We ran MACE-MPA-0 (machine-learned potential) on AgAsCaO4 (space group I-4) (remark: without LO-TO splitting) and found that its highest zone-center phonon is 773 cm⁻¹.
When Ga2Se2Te (space group I41md) is calculated with PBEsol, the lowest optical phonon at the zone centre (negative if imaginary) is 38.72 cm⁻¹, the mean electronic relative permittivity is 7.344, the long-wavelength refractive index (mean over directions) is 2.710 and the birefringence (extraordinary less ordinary index) is -0.121.